DFT results

## monoclinic InGaZnO$_4$ (P2/m, No. 10), oxygen–zinc divacancy (V$_\text{O}$–V$_\text{Zn}$), cation-ordered model, O sublattice site surrounded by 2 Ga + 2 Zn at 1.99 Å on average, spin moment 0 μB at charge +2 and 1 μB at charge +1, higher-energy local minimum at charge +2
HISS results
remark: may be a broken-symmetry spin state; one charge is never the lowest (negative U); such values missed their lab check
Franck–Condon shift d$_{FC}$ in charge state +2, from the geometry of charge state +1: 1.43 eV
Franck–Condon shift d$_{FC}$ in charge state +1, from the geometry of charge state +2: 1.34 eV

## monoclinic HfO$_2$, Hg at the Hf position (Hg$_\text{Hf}$), overall spin moment 0 μB when the defect charge is 0, 1 μB when it is -1
r²SCAN results
remark: a lower electronic state was found; such values missed their lab check
Franck–Condon shift d$_{FC}$ in charge state 0, from the geometry of charge state -1: 0.44 eV
Franck–Condon shift d$_{FC}$ in charge state -1, from the geometry of charge state 0: 4.11 eV

## sapphire (Al$_2$O$_3$), Ru at the Al position (Ru$_\text{Al}$), overall spin moment 0 μB when the defect charge is -1, 1 μB when it is -2
HSE06 results
remark: one charge is never the lowest (negative U); such values missed their lab check
Franck–Condon shift d$_{FC}$ in charge state -1, from the geometry of charge state -2: 1.71 eV
Huang–Rhys factor for lattice relaxation after the charge-state change -2 → -1, evaluated in charge state -1: 24
effective vibrational quantum ħΩ at charge -1 along the generalized coordinate Q between charge states -1 and -2: 65 meV
effective vibrational quantum ħΩ at charge -2 along the generalized coordinate Q between charge states -1 and -2: 58 meV
emission bandwidth at 0 K for hole capture by a center of charge -2: 0.81 eV

## 4H-SiC (P63mc), interstitial O, net spin 1 μB at charge +1 and 0 μB at charge 0, in a metastable form at charge 0
DD-r2SCAN results
remark: from an extrapolated curve; such values missed their lab check
Franck–Condon shift d$_{FC}$ in charge state +1, from the geometry of charge state 0: 1.30 eV
Huang–Rhys factor for lattice relaxation after the charge-state change 0 → +1, evaluated in charge state +1: 29

## hexagonal GaN, Rh interstitial (Rh$_\text{i}$), overall spin moment 1 μB when the defect charge is +2, 2 μB when it is +1
HISS results
remark: such values missed their lab check
Franck–Condon shift d$_{FC}$ in charge state +2, from the geometry of charge state +1: 0.90 eV
Huang–Rhys factor for lattice relaxation after the charge-state change +1 → +2, evaluated in charge state +2: 24
effective vibrational quantum ħΩ at charge +2 along the generalized coordinate Q between charge states +2 and +1: 33 meV
Franck–Condon shift d$_{FC}$ in charge state +1, from the geometry of charge state +2: 0.94 eV
Huang–Rhys factor for lattice relaxation after the charge-state change +2 → +1, evaluated in charge state +1: 26
effective vibrational quantum ħΩ at charge +1 along the generalized coordinate Q between charge states +2 and +1: 32 meV

## zinc blende SiGe (F$\bar{4}$3m, No. 216), W interstitial (W$_\text{i}$), ordered alloy, total magnetic moment 1 μB for q = +1 and 0 μB for q = 0
HISS results
remark: such values missed their lab check
Franck–Condon shift d$_{FC}$ in charge state +1, from the geometry of charge state 0: 0.11 eV
Huang–Rhys factor for lattice relaxation after the charge-state change 0 → +1, evaluated in charge state +1: 6.2
effective vibrational quantum ħΩ at charge +1 along the generalized coordinate Q between charge states +1 and 0: 17 meV
Franck–Condon shift d$_{FC}$ in charge state 0, from the geometry of charge state +1: 0.11 eV
Huang–Rhys factor for lattice relaxation after the charge-state change +1 → 0, evaluated in charge state 0: 5.5
effective vibrational quantum ħΩ at charge 0 along the generalized coordinate Q between charge states +1 and 0: 19 meV

## diamond cubic Si, substitutional Bi (Bi$_\text{Si}$), overall spin moment 0 μB when the defect charge is +1, 1 μB when it is 0
HSE06 results
remark: depends on the cell's size; such values missed their lab check
Franck–Condon shift d$_{FC}$ in charge state +1, from the geometry of charge state 0: 0.01 eV
Huang–Rhys factor for lattice relaxation after the charge-state change 0 → +1, evaluated in charge state +1: 0.32
effective vibrational quantum ħΩ at charge +1 along the generalized coordinate Q between charge states +1 and 0: 40 meV
Franck–Condon shift d$_{FC}$ in charge state 0, from the geometry of charge state +1: 0.01 eV
Huang–Rhys factor for lattice relaxation after the charge-state change +1 → 0, evaluated in charge state 0: 0.31
effective vibrational quantum ħΩ at charge 0 along the generalized coordinate Q between charge states +1 and 0: 37 meV

## beta-Si$_3$N$_4$, Bi at the Si position (Bi$_\text{Si}$), overall spin moment 1 μB when the defect charge is -2, 0 μB when it is -3
DD-r2SCAN results
remark: it has rearranged away from the named sites; such values missed their lab check
Franck–Condon shift d$_{FC}$ in charge state -2, from the geometry of charge state -3: 1.50 eV
Franck–Condon shift d$_{FC}$ in charge state -3, from the geometry of charge state -2: 0.95 eV

## alpha-quartz SiO$_2$ (P3$_2$21, No. 154), Ir interstitial (Ir$_\text{i}$), total spin moment of 1 μB in the +2 charge state and 2 μB in the +1 charge state, with a metastable structure in the +1 charge state
HSE06 results
remark: a lower electronic state was found; such values missed their lab check
Franck–Condon shift d$_{FC}$ in charge state +2, from the geometry of charge state +1: 1.55 eV
Huang–Rhys factor for lattice relaxation after the charge-state change +1 → +2, evaluated in charge state +2: 56
effective vibrational quantum ħΩ at charge +2 along the generalized coordinate Q between charge states +2 and +1: 23 meV
Franck–Condon shift d$_{FC}$ in charge state +1, from the geometry of charge state +2: 1.98 eV
Huang–Rhys factor for lattice relaxation after the charge-state change +2 → +1, evaluated in charge state +1: 100
effective vibrational quantum ħΩ at charge +1 along the generalized coordinate Q between charge states +2 and +1: 16 meV

## beta-Ga$_2$O$_3$, O vacancy (V$_\text{O}$), O site type: 4 × Ga at mean 2.01 Å, spin polarization 0 μB at q = +2 and 1 μB at q = +1, metastable minimum used for q = +1
r²SCAN results
remark: one charge is never the lowest (negative U); from an extrapolated curve; such values missed their lab check
Franck–Condon shift d$_{FC}$ in charge state +1, from the geometry of charge state +2: 0.69 eV
Huang–Rhys factor for lattice relaxation after the charge-state change +2 → +1, evaluated in charge state +1: 25

## cubic diamond (C), substitutional Hg (Hg$_\text{C}$), overall spin moment 2 μB when the defect charge is 0, 1 μB when it is -1
HISS results
remark: the spin is unsure; such values missed their lab check
Franck–Condon shift d$_{FC}$ in charge state 0, from the geometry of charge state -1: 0.15 eV
Huang–Rhys factor for lattice relaxation after the charge-state change -1 → 0, evaluated in charge state 0: 4.6
effective vibrational quantum ħΩ at charge 0 along the generalized coordinate Q between charge states 0 and -1: 33 meV
Franck–Condon shift d$_{FC}$ in charge state -1, from the geometry of charge state 0: 0.15 eV
Huang–Rhys factor for lattice relaxation after the charge-state change 0 → -1, evaluated in charge state -1: 4.4
effective vibrational quantum ħΩ at charge -1 along the generalized coordinate Q between charge states 0 and -1: 35 meV

## sinoite (Si$_2$N$_2$O), Si vacancy (V$_\text{Si}$), total spin moment of 0 μB in the -2 charge state and 1 μB in the -3 charge state, with a metastable structure in the -3 charge state
HISS results
remark: a lower electronic state was found; such values missed their lab check
Franck–Condon shift d$_{FC}$ in charge state -2, from the geometry of charge state -3: 3.10 eV
Franck–Condon shift d$_{FC}$ in charge state -3, from the geometry of charge state -2: 3.82 eV

## wurtzite ZnO, Zn vacancy (V$_\text{Zn}$), overall spin moment 3 μB when the defect charge is +1, 2 μB when it is 0
DD-r2SCAN results
remark: such values missed their lab check
Franck–Condon shift d$_{FC}$ in charge state +1, from the geometry of charge state 0: 0.76 eV
Huang–Rhys factor for lattice relaxation after the charge-state change 0 → +1, evaluated in charge state +1: 25
effective vibrational quantum ħΩ at charge +1 along the generalized coordinate Q between charge states +1 and 0: 25 meV
Franck–Condon shift d$_{FC}$ in charge state 0, from the geometry of charge state +1: 0.93 eV
Huang–Rhys factor for lattice relaxation after the charge-state change +1 → 0, evaluated in charge state 0: 27
effective vibrational quantum ħΩ at charge 0 along the generalized coordinate Q between charge states +1 and 0: 29 meV